First-principles data

When a surface Co atom (bonded to 9 Co, and to N of the adsorbate; 0.2 Å above the adsorbate-free surface's top heavy atom) beside intact adsorbed NH3 on bare Co(0001) surface (adsorbate coverage of 1.19 per nm²) is calculated with r2SCAN ΔSCF on r2SCAN+rVV10 geometries (remark: about the mean of a spin-split line), the core-level Co 2p3/2 binding-energy shift (relative to the substrate's own line) is -0.08 eV, the initial-state part of the Co 2p3/2 shift (relative to the substrate's own line) is -0.16 eV and the final-state (screening) part of the Co 2p3/2 shift (relative to the substrate's own line) is 0.08 eV. We ran RPBE ΔSCF on r2SCAN+rVV10 geometries on a surface Co atom (bonded to 7 Si, and to Hf of the adsorbate; 0.6 Å below the adsorbate-free surface's top heavy atom; one of 3 alike) beside intact adsorbed HfCp(NMe2)3 on clean Si-Co-Si trilayer-terminated CoSi2(111) (adsorbate coverage of 0.91 per nm²) (remark: its lab check passed, but had no case like this; partly dissociated, with a bond stretched by over 18%) and found that its core-level Co 2p3/2 binding-energy shift (relative to the substrate's own line) is -0.15 eV. We ran r2SCAN ΔSCF on r2SCAN+rVV10 geometries on a Co atom (in C12H10Co2O6; bonded to 6 C and Co) of reacted dicobalt hexacarbonyl tert-butylacetylene (rearranged) on HfO2(-111) (monoclinic, clean surface) (adsorbate coverage of 0.76 per nm²) (remark: not checked against measurements; other products may be lower; less sure, as electrons probably drifted into a level that the hole pulls down; less sure for a transition metal in a compound) and found that its core-level Co 2p3/2 binding-energy shift (relative to Co bonded to 5 C and Co in gaseous CCTBA) is -0.19 eV and its final-state (screening) part of the Co 2p3/2 shift (relative to Co bonded to 5 C and Co in gaseous CCTBA) is -1.01 eV.